ordered CuCl₀.₅I₀.₅ (#166) | DFT (r2SCAN) (remark: doubtful: it includes the strain energy of another functional's geometry) | formation energy: -0.21 eV/atom
HfSeTe (#12), ordered, space group Cm, 58% unlike pairs | PBE+D3(BJ) | volume: 26.8 Å³/atom
Al3AsBi2 (P3m1) | PET-OMat-S (machine-learned potential) | lowest optical phonon at the zone centre (negative if imaginary): 33.46 cm⁻¹
WReS₄ (#187) | DFT (PBEsol) | density of states within about 0.2 eV of the Fermi level: 0.570 states/eV per atom
Na₅LiS₆ (#38) | HSE06@PBE | calculated band gap: 1.79 eV
ScIn₂AlO₆ (#8) | MACE-MPA-0 (machine-learned potential) | lowest optical phonon at the zone centre (negative if imaginary): 65.46 cm⁻¹
NbWTi2O8 (Immm), +4.5% uniaxial strain along [100] | vdW-DF-cx | volume: 11.1 Å³/atom
HfV₃Se₈ (#1) | MACE-MPA-0 (machine-learned potential) | shear modulus (Hill average): 23.46 GPa | Young's modulus (Hill average): 61.01 GPa | Poisson's ratio (Hill average): 0.300 | longitudinal speed of sound in a polycrystal: 3.564 km/s | transverse speed of sound in a polycrystal: 1.904 km/s | elastic Debye temperature: 231.0 K
LuSi₂NbO₈ (#119), under biaxial strain of +1.2% in the (100) plane | HSE06@PBE | calculated band gap: 4.88 eV
CsGaTe₂ (#15), under biaxial strain of -1% in the (010) plane | HSE06@PBE | calculated smallest direct gap: 2.208 eV
ordered Mg₀.₇₅Cd₀.₂₅O (#10) | DFT (PBE) | elastic Debye temperature: 621.5 K | hole mass (harmonic mean over directions): 1.143 m_e
Y3Sc2InN6 (P3m1) | DFT (PBE) | hole mass (harmonic mean over directions): 0.439 m_e